Calculated properties

gallium substituting for hafnium near the interface of amorphous HfO<sub>2</sub> on amorphous In<sub>3</sub>GaZn<sub>2</sub>O<sub>8</sub>, distance to interface 1 = 1.4 Å, in a-HfO<sub>2</sub>, O coordination number 6
functional: HSE06
remark: one site in one model; the glass itself may hold the carrier; this method missed its lab check
vertical charge transition level above the VBM of amorphous In<sub>3</sub>GaZn<sub>2</sub>O<sub>8</sub> (charge 0 → -1): 1.68 eV
relaxation energy after the vertical transition from charge 0 to -1: 1.50 eV
1D configuration coordinate offset ΔQ, charge states 0/-1: 5.1 amu^½ Å